* alpha-aluminum(III) oxide, interstitial O, charge +2, spin 1, about C1 symmetry, nucleus: O with 1 O at 1.33 Å and 3 Al at 1.88 to 2.18 Å, 1.33 Å from the atom with the most spin: DD-PBE0 on HSE06 geometries (remark: a lower, rearranged state exists; the ground state is unsure) ¹⁷O A_iso -15.2 MHz, ¹⁷O axial hyperfine parameter b with A∥ = a + 2b -21.7 MHz, ¹⁷O quadrupolar coupling constant CQ -15.5 MHz, net spin within the atom's Voronoi cell 0.248 electrons
* wz-AlN with B on 25% of all cation sites, ordered into alternate cation layers along c, fully relaxed Al36B12N48 supercell: r2SCAN meta-GGA (remark: the same calculation in r2SCAN+rVV10 missed its lab check) thickness-extensional coupling factor squared, k_t² 5.6 %
* Mo((CH3)3CN)2(HN(CH3)2)N adsorbed on Mo/N-terminated β-Mo2N(001): rev-vdW-DF2 (remark: the program warned about an electronic state) net atoms-in-molecules (AIM) charge of the adsorbate -1.32 e, work-function difference between the surface with and without the adsorbate, one adsorbate per 1.62 nm² -1.23 eV, highest harmonic vibrational frequency of the adsorbate 3358 1/cm
* substitutional S at the Al site of the Σ5 (210)[001] symmetric tilt grain boundary in CsCl-type RuAl, X_Al substitutional at the GB, distance to GB plane 3.6 Å, one X atom per 1.19 nm²: r2SCAN meta-GGA (remark: not checked against measurements) E_seg relative to a substitutional site in bulk RuAl (negative if bound) 0.13 eV